With rev-vdW-DF2, we obtain for SnSSe(S-Sn-Se)/PtSe$_2$ in AbC AbC stacking, SnSSe on top and its atoms listed from the bottom (site order bottom to top, uppercase = anion, coherently strained layers) (remark: not checked against measurements) a valence band maximum relative to the vacuum above of -5.432 eV and a conduction band minimum relative to the vacuum above of -5.236 eV.

Calculations on an O atom (bonded to 4 Zn; 3.14 Å from the defect) at an O vacancy (charge 0; the missing O was bonded to 1 Ga and 2 Zn; nearest metals Ga at 1.5 Å, Zn at 1.5 Å, Zn at 1.8 Å, Ga at 3.1 Å and Zn at 3.2 Å) in a-GaZnO (Ga:Zn = 1:5) with r²SCAN (remark: not checked against measurements; a learned potential made the glass; with the core hole its sign may differ) yield an initial-state O 1s binding-energy shift (relative to its element's mean in the defect-free film) of 0.54 eV and an initial-state O 1s binding-energy shift (relative to the same atom without the defect) of -0.14 eV.